{"compound": "tetragonal Pb2Mg2SSe3", "space_group": "P4mm", "method": "r²SCAN", "calculated band gap [eV]": 1.35}
{"compound": "monoclinic Pb2LaNbO6", "space_group": "C2/m", "method": "vdW-DF3-opt2", "calculated band gap [eV]": 2.06}
{"compound": "hexagonal strontium nickelate", "space_group": "P6_3/mmc", "system": "external pressure of 9 GPa", "method": "PBEsol+DMFT", "calculated band gap [eV]": 1.96}
{"compound": "tetragonal Ba2ZrGeO6", "space_group": "P4/mmm", "method": "HSE06", "calculated band gap [eV]": 4.52}
{"compound": "Zn3SeTe2", "space_group": "C222", "system": "+1.5% biaxial strain in the (001) plane, other dimensions held", "method": "HSE06", "calculated band gap [eV]": 1.00}
{"compound": "orthorhombic Mg3PdAu5Zn3", "space_group": "Imm2", "method": "HSE06", "calculated band gap [eV]": 0.00}
{"compound": "cubic Pd3In", "space_group": "Fm-3m", "system": "at the lattice parameters of Pd3Al", "method": "LDA", "calculated band gap [eV]": 0.00}
{"compound": "cubic Mg4SiGeO8", "space_group": "F-43m", "system": "biaxially strained by +1.5% in the (001) plane, cell otherwise fixed", "method": "HSE12s", "calculated band gap [eV]": 6.11}
{"compound": "WCo4Al5", "space_group": "P4/mmm", "method": "HSE06", "calculated band gap [eV]": 0.00}
{"compound": "monoclinic RbLi3Ga4H4", "space_group": "Pm", "method": "LDA", "calculated band gap [eV]": 0.00}
{"compound": "cubic TiRu3", "space_group": "Pm-3m", "method": "HSE06", "calculated band gap [eV]": 0.00}
{"compound": "orthorhombic AlB4Sb3P2", "space_group": "Fmm2", "method": "r²SCAN", "calculated band gap [eV]": 0.00}
{"compound": "TaFeGa5", "space_group": "P4/mmm", "system": "-2.25% biaxial strain in the (001) plane, other dimensions held", "method": "r²SCAN", "calculated band gap [eV]": 0.00}
{"compound": "B1 rubidium fluoride", "system": "-1% uniaxial strain parallel to [001]", "method": "HSE06@PBE", "calculated band gap [eV]": 7.80, "expt.": "unstrained RbF (rock salt, Fm-3m): band gap 10.3 eV (mostly low-temperature values)"}
{"compound": "trigonal ordered Sc0.5In0.5N", "space_group": "P3m1", "system": "-3.6% uniaxial strain parallel to [0001]", "method": "r²SCAN", "calculated band gap [eV]": 1.14}
{"compound": "hexagonal CsCoCl3 (cesium cobalt trichloride)", "space_group": "P6_3/mmc", "system": "biaxially strained by +2.25% in the (0001) plane", "method": "r²SCAN", "calculated band gap [eV]": 0.68}